DFT results

We ran PBEsol ΔSCF on r2SCAN+rVV10 geometries on an O atom (in C6H18HfN3OZn; bonded to Hf and Zn; accepting an H bond from O) of the adsorbed product of the step Zn-O-H* + Hf(NMe2)4 → Zn-O-Hf(NMe2)3* + HNMe2 (earlier: ZnMe2 binds at O-H and loses Me as CH4, then H2O replaces the grafted group's Me with OH, releasing CH4) on α-cristobalite SiO2(101) surface with 4.9 single silanol groups per nm² (coverage 0.61 per nm²) (remark: its lab check passed, but had no case like this; the product may have lower forms) and found that its O 1s XPS binding energy referred to the vacuum level of the surface before adsorption and calibrated to a single measured peak is 535.67 eV and its O 1s BE shift from the substrate signal is -2.27 eV.